{"formula": "Ag2CdGeSe3Te", "sg": "Cm", "case": "+1% [100] uniaxial strain, lateral dimensions fixed", "xc": "HSE06", "calculated band gap [eV]": 0.72}
{"formula": "FeRuCo16", "sg": "C2/m", "xc": "HISS", "calculated band gap [eV]": 0.00}
{"formula": "Rh3IrAl4", "sg": "P4/mmm", "case": "at 5 GPa", "xc": "LAK", "calculated band gap [eV]": 0.00}
{"formula": "MoCoNi2Si5", "sg": "Imm2", "case": "-2% biaxial strain in the (100) plane", "xc": "r2SCAN", "calculated band gap [eV]": 0.00}
{"formula": "BaPbHf2O6", "sg": "Pmm2", "case": "+6.75% [001]/[010] shear strain", "xc": "HSE06@PBE", "calculated band gap [eV]": 4.95}
{"formula": "Sn5Si3", "sg": "P-4m2", "case": "+3.38% shear strain between [110] and [001]", "xc": "BEEF-vdW", "calculated band gap [eV]": 0.00}
{"formula": "Sr2ZrAu3Sb4", "sg": "P-4m2", "case": "with the lattice vectors of Sr2ZrPd3Sb4", "xc": "AM05", "calculated band gap [eV]": 0.00}
{"formula": "HfZrGeO6", "sg": "P3m1", "xc": "r2SCAN", "calculated band gap [eV]": 2.70}
{"formula": "LiYNiSn", "sg": "F-43m", "xc": "PBEsol+SOC", "calculated band gap [eV]": 0.46}
{"formula": "Al5GaPBi2Sb3", "sg": "Cm", "xc": "HSE06", "calculated band gap [eV]": 0.77}
{"formula": "IrMn", "sg": "P4/mmm", "xc": "r2SCAN", "calculated band gap [eV]": 0.00}
{"formula": "CsRb3P2I10", "sg": "Pmm2", "xc": "HSE06", "calculated band gap [eV]": 2.53}